DFT results

We ran ωB97X-D3(BJ) on gaseous SiH(OH)2⁺ (singlet, cation of: hydridodihydroxosilicon) and found that its centre-to-ligand Si–H distance is 1.453 Å, its centre-to-ligand Si–O distance is 1.564 Å, its angle H-Si-O is 116 degrees and its ∠O–Si–O is 127 degrees.